Calculated properties

Calculations on the reaction O-H* + Si2Cl6 + NMe3 → O-Si(SiCl3)Cl2* + NMe3·HCl (first ligand exchange; SiCl3 = trichlorosilyl) on SiO2(101) (α-cristobalite, 4.9 single silanols/nm²) (1.63 nm² cell) with HSE06-D3(BJ)//r²SCAN+rVV10 yield a theoretical E_LUMO − E_HOMO of the thin slab before the step (surface states counted) of 7.75 eV, a highest occupied level of the slab relative to the vacuum level before the reaction of -9.20 eV and a pre-reaction slab LUMO (vs. vacuum) of -1.44 eV. With HSE06-D3(BJ)//r²SCAN+rVV10, we obtain for the reaction N-H* + SiH3(NiPr2) → N-SiH3* + HNiPr2 (first ligand exchange) on amorphous Si3N4 with 4.3 NH2 and 4.3 NH per nm² (1.16 nm² cell) (remark: its edge-sharing tetrahedra may be unusually reactive; one patch of a glass that a learned potential made) a theoretical thin-slab band gap with surface states for the product surface after any gaseous product has desorbed of 4.50 eV, a vacuum-referenced highest occupied level of the reacted slab once any volatile product has desorbed of -5.46 eV and a lowest unoccupied orbital energy of the slab on the vacuum scale after the step, once any gaseous product has left of -0.96 eV. With HSE06-D3(BJ)//r²SCAN+rVV10, we obtain for the reaction O-H* + GaMe3 → O-GaMe2* + CH4 (first ligand exchange) on hydroxylated α-Al2O3 (0001) with terminal and bridging OH densities of 5.1 and 5.1 nm⁻² respectively (1.37 nm² cell) a theoretical E_LUMO − E_HOMO of the thin slab before the step (surface states counted) of 6.73 eV, a highest occupied level of the slab relative to the vacuum level before the reaction of -8.36 eV, a pre-reaction slab LUMO (vs. vacuum) of -1.63 eV, a theoretical energy gap of the thin slab including surface states at the reaction's saddle point of 5.51 eV, a theoretical thin-slab band gap with surface states for the product surface after any gaseous product has desorbed of 6.09 eV and a vacuum-referenced highest occupied level of the reacted slab once any volatile product has desorbed of -7.40 eV.